When HCOOH(ad) → COOH(ad) + H(ad) on EtCp/Ru(10-15) (EtCp precoverage 1.8 × 10¹⁴ cm⁻²) (lateral cell area: 1.69 nm²) is calculated with harmonic transition-state theory on rev-vdW-DF2 (remark: this method missed its lab check on clean surfaces' barriers; the saddle is mainly another motion than the bond's breaking), the log10 of the reverse rate constant in s⁻¹ at 300 °C, per site at unit coverages is 5.1.